Crystal & Symmetry & Case & Functional & Remark & Result & experiment \\
\hline
trigonal I$_6$Pb$_2$Zn & P3m1 & - & HSE06@PBE & - & computed band gap 2.0 eV & - \\
Rb2WBr6 & Fm-3m & - & DFT-PBE & - & bulk modulus 10 GPa & - \\
trigonal Se & - & at 0.5 GPa & DFT (LDA) & - & computed band gap 0.3 eV & Se (hexagonal, P3121) at ambient pressure: band gap 1.74 eV (300 K, direct) \\
MoNbS4 & Cmmm & - & DFT (r2SCAN) & - & volume 19 Å³/atom & - \\
monoclinic GeO$_8$PbSi$_2$ & C2/m & - & DFT (r2SCAN) & - & computed smallest direct gap 1.958 eV & - \\
monoclinic Cd$_5$HgTe$_6$ & Cm & - & SCAN & doubtful: it includes the strain energy of another functional's geometry & formation energy -0.4 eV/atom & - \\
rhombohedral AlAsPSb & R3m & - & DFT (r2SCAN) & - & density 3.938 g/cm³; mean distance to the nearest neighbour 2.503 Å; lattice constant a 3.921 Å; lattice constant c 48.40 Å; mean distance from the Sb site to its 4 nearest neighbours 2.856 Å & - \\
1T-SSeSn & - & - & PBE+D3(BJ) & - & density 5.293 g/cm³; mean distance to the nearest neighbour 2.643 Å; lattice constant a 3.753 Å; lattice constant c 5.908 Å; mean distance from the Sn site to its 6 nearest neighbours 2.657 Å & - \\
monoclinic ordered Sc$_{0.5}$In$_{0.5}$N & C2/m & - & DFT-PBE & doubtful & electron effective mass 0.18 m_e & - \\
Ta8C5 & R-3m & - & SevenNet-0 (machine-learned potential) & - & formation energy -0.6 eV/atom & - \\
STeW & - & freestanding sheet & PBEsol+SOC & doubtful & electron affinity 4.5 eV & - \\
tetragonal Fe$_2$Mg$_2$O$_7$Si & P$\bar{4}$2$_1$m & - & PBE+U & - & largest spin moment on one atom 4.190 μB & - \\